First-principles data

| Formula | Symmetry | Method | Result |
|---|---|---|---|
| AgI | F-43m, #216 | r2SCAN+rVV10 | elastic constant C$_{11}$ 34.9 GPa; elastic constant C$_{12}$ 30.8 GPa; elastic constant C$_{44}$ 6.5 GPa |
| B$_{4}$ReTb | Pbam, #55 | r2SCAN meta-GGA | elastic constant C$_{44}$ 201 GPa; elastic constant C$_{55}$ 205 GPa; elastic constant C$_{66}$ 224 GPa |
| GePtSi | P2$_{1}$/c, #14 | r2SCAN meta-GGA | elastic constant C$_{11}$ 177 GPa; elastic constant C$_{12}$ 129 GPa; elastic constant C$_{13}$ 84.2 GPa; elastic constant C$_{22}$ 206 GPa; elastic constant C$_{23}$ 114 GPa; elastic constant C$_{33}$ 184 GPa |
| Ba$_{2}$O$_{6}$SbSc | Fm-3m, #225 | r2SCAN meta-GGA | elastic constant C$_{11}$ 280 GPa; elastic constant C$_{12}$ 90.5 GPa; elastic constant C$_{44}$ 105 GPa |
| BiNSr$_{2}$Zn | P2$_{1}$/m, #11 | r2SCAN+rVV10 | elastic constant C$_{11}$ 92.3 GPa; elastic constant C$_{12}$ 27.7 GPa; elastic constant C$_{13}$ 27.0 GPa; elastic constant C$_{22}$ 117 GPa; elastic constant C$_{23}$ 24.5 GPa; elastic constant C$_{33}$ 74.0 GPa |
| InS$_{8}$Zr$_{4}$ | F-43m, #216 | r2SCAN meta-GGA | elastic constant C$_{11}$ 78.1 GPa; elastic constant C$_{12}$ 36.4 GPa; elastic constant C$_{44}$ 24.5 GPa |
| smithsonite (ZnCO3) | R-3c | r2SCAN meta-GGA | elastic constant C$_{11}$ 267 GPa; elastic constant C$_{12}$ 119 GPa; elastic constant C$_{13}$ 83.6 GPa; elastic constant C$_{33}$ 165 GPa; elastic constant C$_{44}$ 45.1 GPa; elastic constant C$_{14}$ 8.4 GPa |
| InSe$_{3}$Y$_{4}$ | I4/mmm, #139 | r2SCAN+rVV10 | elastic constant C$_{11}$ 182 GPa; elastic constant C$_{12}$ 21.3 GPa; elastic constant C$_{13}$ 19.5 GPa; elastic constant C$_{33}$ 178 GPa; elastic constant C$_{44}$ 29.1 GPa; elastic constant C$_{66}$ 29.5 GPa |